At the PET-MAD-S 1.6+D3(BJ) (machine-learned potential) level, Mg₄SeSTe₂ (#39) shows an incompressibility of 45 GPa.